We ran PET-OMat-S (machine-learned potential) on cubic nickel disilicide (Fm-3m, no. 225) (remark: without LO-TO splitting) and found that its maximum zone-center phonon frequency (no LO-TO splitting) is 300 cm^-1.
When orthorhombic CaCd2Sr (Amm2, no. 38) is calculated with PBEsol (remark: without LO-TO splitting), the maximum zone-center phonon frequency (no LO-TO splitting) is 146 cm^-1.
When orthorhombic AsGaIn3P3 (Amm2, no. 38) is calculated with PBEsol (remark: without LO-TO splitting), the maximum zone-center phonon frequency (no LO-TO splitting) is 331 cm^-1.
When tetragonal AsF5Rb2 (I4mm, no. 107) is calculated with HSE06 (remark: without LO-TO splitting), the maximum zone-center phonon frequency (no LO-TO splitting) is 627 cm^-1.